Calculations on a (010)-oriented alpha-osmium tetraphosphide surface (18.7 Å film) with r²SCAN yield a valence band maximum below the vacuum level of 5.54 eV.
Calculations on a (101̄0)-oriented NiIr surface in R3̄m (6.1 Å film) with rev-vdW-DF2 yield a DOS near EF (about ±0.2 eV) of 1.728 states/eV per atom.
Calculations on substitutional arsenic on the germanium site (AsGe) (9-fold site) in Sr₅Ge₃ in I4/mcm (1 in 12) with r2SCAN+SOC yield a DOS near EF (about ±0.4 eV) of 0.324 states/eV per atom.
Calculations on a (110)-oriented NiSbAs surface in Pmn2₁ (8.9 Å film) with HSE03+SOC yield a DOS near EF (about ±0.2 eV) of 0.165 states/eV per atom.
With MACE-MPA-0+D3(BJ) (machine-learned potential), we obtain for a neutral Se vacancy (site 3 of 3) in Hf2Se3Te in P2/m (24-atom cell, from the pure elements) a formation energy E_f of 3.46 eV.
With r²SCAN, we obtain for the (110) surface of Pt3Ni7 in Pmm2 (6.3 Å film) an electron work function of 4.99 eV.
With rev-vdW-DF2, we obtain for substitutional gold on the indium site (AuIn) in Bi2Te3-type indium sesquitelluride in R3̄m (12.5% Au) a DOS near EF (about ±0.4 eV) of 0.408 states/eV per atom.
With GGA-PBEsol, we obtain for a neutral native ruthenium interstitial (Ruᵢ) in RuBaSbO₆ in P312 (27-atom cell, from the pure elements) a formation energy E_f of 2.19 eV.
With BEEF-vdW, we obtain for the (110) surface of IrRhZnSi in F-43m (8.4 Å film) a DOS near EF (about ±0.2 eV) of 0.472 states/eV per atom.
Calculations on a (112̄0)-oriented nickel(III) fluoride surface in R3̄ (9.6 Å film) with GGA-PBEsol yield a computed Eg of 0.00 eV.
With r²SCAN, we obtain for the (110) surface of MnP-type IrSi in Pnma (9.8 Å film) a computed Eg of 0.00 eV.
With r²SCAN, we obtain for a (100)-oriented CuYSi₃ surface in P2/m (7.9 Å film) a surface formation energy of 1.26 J m⁻².
Calculations on a sheet of Hf5Se6Te4 in Cm (1 layer) with HSE12s yield a computed Eg of 0.48 eV.
Calculations on substitutional nickel on the calcium site (NiCa) in calcium difluoride in Fm3̄m (1 in 8) with r2SCAN+rVV10 (remark: doubtful: the run may have ended in a false, metastable or unconverged electronic or spin state) yield a substitution energy of 8.30 eV.
With HSE, we obtain for CoCr₃Te₈ in C2/m a net magnetic moment μ of 0.68 Bohr magnetons per atom.
With DD-RSH-CAM, we obtain for a neutral Si-on-Mg antisite in Mg6SiO8 in Fm-3m (60-atom cell) a computed energy separation between the highest filled and lowest empty states of 4.769 eV.
With BEEF-vdW, we obtain for a (010)-oriented ZnCd₂S₂Te surface in Cm (4.1 Å film) an electron affinity (EA) of 3.81 eV.
With AM05, we obtain for substitutional carbon on the germanium site (CGe) (next to 2 Ge and 2 Si) in SiGe in P4̄m2 (1 in 32) (remark: doubtful: it includes the strain energy of another functional's geometry) a substitution energy of 1.72 eV.
With vdW-DF2, we obtain for a neutral sulfur antisite on the selenium site (S_Se) (site 1 of 2) in VMo₃S₆Se₂ in P3m1 (36-atom cell, from the pure elements) (remark: doubtful: it includes the strain energy of another functional's geometry) a formation energy E_f of -0.85 eV.
Calculations on Sn₃In₂Ba₃ in P2₁/m with r2SCAN+rVV10+SOC yield a DOS near EF (about ±0.4 eV) of 0.355 states/eV per atom.
Calculations on a (100)-oriented RhIr₂ surface in I4/mmm (6.7 Å film) with MACE-MPA-0 (machine-learned potential) yield a surface formation energy of 2.80 J m⁻².
Calculations on Cu₂Fe₄Sc₅Zr in I4/mmm with SevenNet-0 (machine-learned potential) yield a formation energy of -0.26 eV/atom.
Calculations on substitutional palladium on the nickel site (PdNi) (next to 8 Au and 4 Ni) in Au₅Ni₃ in Cmmm (1 in 12) with r²SCAN (remark: doubtful) yield a net magnetic moment of the simulation cell (spin only) of 6.984 μB.
Calculations on a neutral magnesium vacancy defect (VMg) in GaPt₅Mg in P4/mmm (28-atom cell) with r²SCAN yield a DOS near EF (about ±0.4 eV) of 0.740 states/eV per atom.